Calculated properties

barium strontium iridium oxide Ba<sub>2</sub>SrIrO<sub>6</sub> (Fm-3m) by PBEsol+U → static dielectric constant 22
ZnMnSe2 (P3m1) by r²SCAN and PBEsol+U → static dielectric constant 9
AuS (gold monosulfide) (C2/m) by r²SCAN and r²SCAN+rVV10 → static dielectric constant 12
KGdC<sub>2</sub>O<sub>6</sub> (C2/c) by r²SCAN and HSE06 → static dielectric constant 8